First-principles data

Crystal & System & Theory & Remark & High-frequency dielectric constant perpendicular to the c axis & Electronic contribution-only relative permittivity ε$_{∞}$,33, 3 ∥ c \\
\hline
Mg-Zr co-doped wurtzite AlN with 16.7% Mg and 16.7% Zr on the cation sites & (0001) film, +3% epitaxial strain, one Al$_{32}$Mg$_{8}$Zr$_{8}$N$_{48}$ SQS supercell & r²SCAN & the same calculation in r2SCAN+rVV10 missed its lab check & 4.97 & 5.21 \\